DFT results

formula, case, functional, remark, ΔEB(Si 2p3/2) relative to Si bound to one Cl and 3 C in gaseous (CH3)3SiCl [eV]
surface-hydroxylated m-HfO2(-111) (2.3 OH_t and 2.3 OH_br per nm²), "Si atom (in C3H9Si; bonded to 3 C, and to O of the surface) of the adsorbed product of the step O-H* + SiMe3Cl → O-SiMe3* + HCl, coverage 0.76 per nm²", PBEsol ΔSCF on r2SCAN+rVV10 geometries, not checked against measurements; the product may have lower forms, -1.56